DFT results

| compound | symmetry | case | theory | result |
|---|---|---|---|---|
| (112̄0)-oriented BaGeAs surface | P6̄m2, no. 187 | 4.6 Å film | DFT-PBEsol | workfunction 3.18 eV |
| (110)-oriented CoPt₄Ni surface | P4/mmm, no. 123 | 7.7 Å film | PBEsol+DMFT | max. long-lived d moment (PM state) 1.836 μB; largest instantaneous d-electron local moment 2.012 μB |
| TiV | P4/nmm, no. 129 | - | DFT (LDA) | DOS within ~0.4 eV of E_F 1.606 states/eV per atom |
| (101̄0)-oriented MgLaPd surface | P6̄2m, no. 189 | 19.8 Å film | r²SCAN+SOC | DOS within ~0.2 eV of E_F 0.797 states/eV per atom |